Simulation summary

- tetragonal lanthanum titanium trioxide (LaTiO3) (I4/mcm): PBEsol formation energy per atom -3.32 eV/atom